DFT results

## amorphous InGaZnO₄ (a-InGaZnO₄), O atom (bonded to 1 In and 3 Zn; 3.96 Å from the defect) at an O vacancy holding two H (charge +2; as one H on metal and a hydroxyl; the missing O was bonded to 3 In and 1 Zn; nearest metals Zn at 1.7 Å, In at 2.2 Å, In at 2.3 Å, In at 2.5 Å and Zn at 3.0 Å)
DFT-r2SCAN results
remark: such values missed their lab check; a learned potential made the glass; the sign means little, as η is near 1
¹⁷O quadrupolar coupling constant C_Q: -1.33 MHz
quadrupolar asymmetry: 1